Computed values

cubic perovskite CsCaCl3 (Pm-3m) / HSE / volume: 32.3 Å³/atom